[r2SCAN ΔSCF on r2SCAN+rVV10 geometries] adsorbate-free Rh (111) facet, N atom (bonded to 2 C and Hf, and to Rh of the surface; one of 3 alike) of intact adsorbed HfCp(NMe2)3, 1.01 nm⁻² coverage (remark: not checked against measurements): N 1s core-level shift relative to N bonded to 2 C and Hf in gas-phase HfCp(NMe2)3, with the work function of the adsorbate-free surface added = 1.24 eV, initial-state part of the N 1s shift (relative to N bonded to 2 C and Hf in gaseous HfCp(NMe2)3, after adding the adsorbate-free surface's work function) = 3.57 eV, final-state (screening) part of the N 1s shift (relative to N bonded to 2 C and Hf in gaseous HfCp(NMe2)3, after adding the adsorbate-free surface's work function) = -2.33 eV
[HISS] interstitial H in a non-crystalline In-Ga-Zn mixed oxide (In:Ga:Zn = 1:2:1 by moles of metal) (remark: a learned potential made the glass; not checked against measurements; leaves out levels buried in the valence band; some of its traps are shallow in r2SCAN, and may ionise in a larger cell): standard deviation over sites of the filled Kohn-Sham defect level (charge -1, as a hydroxyl beside two trapped electrons) = 0.62 eV
[r2SCAN+rVV10] α-cristobalite SiO2(101) with 4.9 single silanols per nm², band of the bend of OH bonded to Si (mixed with the motion of the slab's own bonds; Si-O stretch of OH bonded to Si; the higher in wavenumber of 2 such; 4 modes per cell) at the reacting site before the step O-H* + Hf(OMe)4 → O-Hf(OMe)3* + MeOH, 1.6 nm² cell (remark: such values missed their lab check in r2SCAN+rVV10): minimum harmonic wavenumber among the band's modes = 947 cm^-1, harmonic vibrational frequency of the band's highest mode = 982 cm^-1, harmonic wavenumber ν̃ probed by a surface-normal electric field = 949 cm^-1, IR frequency in the harmonic approximation, with the E-field along the surface = 968 cm^-1
[LAK on r2SCAN geometries] melt-quenched amorphous InGaZnO₄ (quench rate 270 K/ps), O atom (bonded to 3 In; 3.35 Å from the defect) at interstitial H (charge -1; as a hydroxyl; nearest metals Ga at 2.3 Å, Ga at 2.8 Å, In at 3.3 Å, In at 3.3 Å and In at 3.6 Å) (remark: such values missed their lab check; a learned potential made the glass; metals trap two of the electrons, and in HSE06 such forms are almost never as stable as charge +1): C_Q(¹⁷O) = 4.12 MHz
[CCSD(T)//PBE0-D3(BJ)] gas-phase reaction HfCpH3 → HfCpH2 + H (remark: not checked against measurements): bond dissociation enthalpy (BDE) at 298 K = 331.7 kJ mol⁻¹
[PBE0-D3(BJ)//ωB97X-D3(BJ)] gas-phase EI fragmentation MnCl₂ + e⁻ → [MnCl]⁺ + Cl + 2e⁻ (remark: not checked against measurements): reaction threshold energy from thermochemistry at 0 K = 12.34 eV
[HSE06 on r2SCAN geometries] amorphous In-Ga-Zn-O (In:Ga:Zn = 3:1:2), O atom (bonded to 2 In and 1 Zn; 3.96 Å from the defect) at an O vacancy holding one H (charge +1; as H on metal; the missing O was bonded to 2 In and 2 Zn; nearest metals Zn at 1.9 Å, In at 2.1 Å, In at 2.9 Å, Zn at 3.1 Å and Ga at 3.1 Å) (remark: such values missed their lab check; a learned potential made the glass): C_Q(¹⁷O) = 4.57 MHz
[r2SCAN+rVV10] Pca2₁ Hf₀.₅Zr₀.₅O₂ with 6.25% Lu on cation sites, compensated by vacancies on 1.56% of O sites, (111) layer biaxially strained by +2%, one Hf₁₅Zr₁₅Lu₂O₆₃ quasirandom cell, no configurational averaging: average Bader charge of Lu = 2.21 e, average Bader charge of Hf = 2.73 e, average Bader charge of Zr = 2.69 e, average Bader charge of O = -1.36 e
[PBE0-D3(BJ)/SMD//B3LYP-D4] aqueous cleavage of the Si-O bond of C8H24O4Si4 (SMILES C[Si]1(C)O[Si](C)(C)O[Si:1](C)(C)[O:2][Si](C)(C)O1, between its mapped atoms) by OH⁻, extra explicit waters: 3, etchant: 1 M, mechanism: associative (remark: this method missed its lab check; the change with temperature is unreliable): decadic logarithm of the Eyring–Polanyi rate per bond in s⁻¹ at 80 °C with etchant at 1 mol dm⁻³ = -2.9
[DFT (PBEsol)] hydroxylated α-Al₂O₃(0001) surface with 15.3 bridging OH groups per nm², band of the rock of CH3 bonded to Si (the 2nd highest in wavenumber of 3 such; 2 modes per cell) at the reacting site after the step O-H* + SiMe3(NMe2) → O-SiMe3* + HNMe2, 1.4 nm² surface cell (remark: not checked against measurements; the product may have lower forms; rough, from few k-points): infrared band strength per cell, summed over the two in-plane axes = 320 km/mol
[HSE06 on r2SCAN geometries] a-In-Zn-O (cation ratio In:Zn = 5:1), Zn atom (bonded to 5 O; 3.11 Å from the defect) at interstitial H (charge -1; as a hydroxyl; nearest metals In at 2.6 Å, In at 2.7 Å, In at 2.8 Å, In at 2.9 Å and In at 2.9 Å) (remark: such values missed their lab check; a learned potential made the glass; it may ionize in a larger cell; metals trap two of the electrons, and in HSE06 such forms are almost never as stable as charge +1; includes a lasting rearrangement of the glass): C_Q (e²qQ/h) of ⁶⁷Zn = 29.6 MHz
[r2SCAN-D4//ωB97X-D3(BJ)] the gas-phase dissociative electron attachment e⁻ + SiHFCl → SiHF + Cl⁻ (remark: not checked against measurements): reaction threshold energy from thermochemistry at 0 K = 0.18 eV
[TASK on r2SCAN geometries] InGaZnO4 (R3m) with W on 11.1% of the Ga sites (1.4×10²¹ cm⁻³), crystal with Ga and Zn in separate layers, periodic array of neutral dopants, at the undoped r2SCAN lattice, site symmetry m, no spin-orbit coupling (remark: not checked against measurements; another form is close in energy, and other methods may prefer it; the mass is rough, as the band is strongly mixed): band velocity at the Fermi surface normalized to the undoped band's (corrected for the dopant array's band folding) = 0.84
[LAK ΔSCF on r2SCAN geometries] amorphous In-Ga-Zn-O (In:Ga:Zn = 4:2:3), O atom (of those within 4 Å) whose 1s level changes most at an O vacancy holding one H (charge +1) (remark: not checked against measurements; a learned potential made the glass; some sites include a lasting rearrangement of the glass): 1-sigma scatter of the oxygen 1s core-electron binding energy shift (ΔCEBE) across 18 sites = 0.35 eV
[harmonic transition-state theory on rev-vdW-DF2] splitting of chemisorbed SiCl₂N(CH₃)₂ into adsorbed SiClN(CH₃)₂ and a chlorine adatom on Si-terminated Mo₃Si(110) (remark: this method missed its lab check on barriers): log10 of the forward rate constant in s⁻¹ at 200 °C = 9.0, log10 of the forward rate constant in s⁻¹ at 300 °C = 9.7, log10 of the forward rate constant in s⁻¹ at 400 °C = 10.2, log10 of the backward rate constant in site⁻¹ s⁻¹ at 300 °C and unit coverages = 9.8
[LAK on r2SCAN geometries] a-In-Zn-O (cation ratio In:Zn = 1:2), Zn atom (bonded to 3 O; 3.35 Å from the defect) at interstitial H (charge +1; as a hydroxyl; nearest metals Zn at 2.4 Å, Zn at 2.6 Å, Zn at 2.6 Å, In at 2.7 Å and In at 2.8 Å) (remark: such values missed their lab check; a learned potential made the glass): C_Q (e²qQ/h) of ⁶⁷Zn = 54.1 MHz